DFT results

crystal & symmetry & case & theory & theoretical energy gap between occupied and unoccupied states [eV] \\
\hline
trigonal Ga$_2$AlAs$_2$Sb & #156 & - & N12 & 0.000 \\
tetragonal Ba-Ca-Pd compound BaCa$_3$Pd & #107 & Co on the Pd site, 1 out of 5 & PBEsol & 0.000 \\
orthorhombic AgCuIn$_2$Sn$_2$S$_8$ & #44 & neutral Sn-on-S antisite defect (next to 1 Cu, 1 In and 2 Sn), 28-atom supercell & r2SCAN & 0.000 \\
monoclinic La$_3$AgO$_6$ (lanthanum silver oxide) & #10 & Lu on the La site (6-fold site), 1 out of 12 & HSE06 & 2.405 \\